{"formula": "Hf₄Pt₃Au", "sg": "Pm", "xc": "GGA-PBEsol", "density of states within about 0.4 eV of the Fermi energy [states/eV per atom]": 0.658}
{"formula": "barium nickel trioxide", "sg": "P6₃mc", "case": "Mg_Ni defect, 1 in 6", "xc": "GGA-PBEsol", "ΔE_sub [eV]": -0.85}
{"formula": "Ti₄TaAl₅", "sg": "P4/mmm", "xc": "r²SCAN", "lattice constant a [Å]": 2.814, "lattice parameter c [Å]": 20.39, "ρ [g/cm³]": 5.218, "average distance from each atom to its closest neighbor [Å]": 2.814, "minimum interatomic distance [Å]": 2.814}
{"formula": "Cu₂HgSiSTe₃", "sg": "Cm", "case": "In_Hg defect, 1 in 4", "xc": "GGA-PBEsol", "theoretical gap between the highest occupied and lowest unoccupied levels [eV]": 0.000}
{"formula": "MgHg₆Te₇", "sg": "Cm", "case": "Se_Te defect (site 7 of 7), 1 in 21", "xc": "r²SCAN", "lattice constant a [Å]": 8.016, "cell parameter along the b axis [Å]": 4.628, "lattice parameter c [Å]": 26.53, "mean distance between the dopant and its 4 nearest neighbours [Å]": 2.716, "change in average atomic volume [%]": -0.847}
{"formula": "ilmenite-type zinc tin trioxide", "case": "Co_Zn defect, 1 in 8", "xc": "r²SCAN+rVV10", "ΔE_sub [eV]": 1.07}
{"formula": "FrScSe2", "sg": "P63/mmc", "case": "Ra substituting for Fr, 1 in 8", "xc": "r²SCAN+rVV10", "theoretical widest band gap in the vicinity of the Fermi level [eV]": 1.605, "theoretical gap between the highest occupied and lowest unoccupied levels [eV]": 0.000}
{"formula": "Mg₆PSe₅", "sg": "R3m", "case": "far pair", "xc": "r²SCAN", "lattice constant a [Å]": 8.350, "lattice parameter c [Å]": 31.23, "minimum P–P separation [Å]": 5.928}